Formula  System  Functional  Remark  Bader charge of Bi [e]  Bader volume of Bi [Å³]  Magnetic moment of Bi [μB]  Distance from Bi to its nearest atom [Å]
Bi_Ta substitutional defect in amorphous TaC  mean over sites  r2SCAN  a learned potential made the glass  0.53  20.1  0  2.47